First-principles data

Formula, System, Theory, Remark, Isotropic hyperfine constant a(²⁵Mg) [MHz], Anisotropic ²⁵Mg hyperfine coupling constant b (A∥ = a + 2b) [MHz]
rock-salt magnesia, "vacancy–Ti complex (Va_O–Ti_Mg), charge +1, spin 1/2, about C2v symmetry, nucleus: Mg with 5 O at 2.06 to 2.14 Å, 3.0 Å from the atom with the most spin, mean of 2 alike", DD-PBE0 on HSE06 geometries, the isotropic part lacks core polarization, 1.55, -0.21